Calculated properties

- Ga₆CoBa [P4/mmm], P = 15 GPa: PBEsol density of states within about 0.2 eV of the Fermi level 0.397 states/eV per atom
- NaO2Cl [Cmcm]: r2SCAN formation energy -0.72 eV per atom [expt.: NaO2Cl (C2/c): formation enthalpy -307 kJ/mol (298.15 K)]
- Cs2NaSbBr6 [Fm-3m]: r2SCAN Poisson's ratio (Hill average) 0.270, longitudinal speed of sound in a polycrystal 2.770 km/s, transverse speed of sound in a polycrystal 1.556 km/s, elastic Debye temperature 155.0 K
- VMo₂Se₂Te₄ [P3m1], +2% (0001) biaxial strain: r²SCAN+SOC largest spin moment on one atom 1.408 μB, largest orbital moment on one atom, in size 0.011 μB
- TiMg₆S₈ [Fm3̄m]: r²SCAN+rVV10 hole mass (harmonic mean over directions) 0.655 m_e
- Ba3SrO4 [Amm2]: PBEsol computed smallest direct gap 1.959 eV
- rhombohedral bismuth iron oxide [R3c], -2% (112̄0) biaxial strain: WC net magnetic moment 0.00 μB per atom [expt.: BiFeO3 (perovskite): saturation moment per atom 0.01 μB (in a saturating field, 5 K, weak ferromagnetism of canted antiferromagnet, epitaxial film, SQUID magnetometry)]
- ordered Al₀.₂₅Ga₀.₇₅SnTe [Pm]: r²SCAN+rVV10 volume 32.2 Å³ per atom
- BaSrP2F10 [Imm2]: WC computed smallest direct gap 4.526 eV
- Cr2Mn [C2/m], -1.5% biaxial strain in the (010) plane: MEAM (force field) energy relative to the unstrained cell 4.746 meV/atom, mean in-plane stress, positive in tension -4.197 GPa
- SbSeCl [P6₃mc]: MS1 computed smallest direct gap 1.206 eV
- CaAg2PbSSe3 [P1], at 1.5 GPa: HSE06 density of states within about 0.2 eV of the Fermi level 0.342 states/eV per atom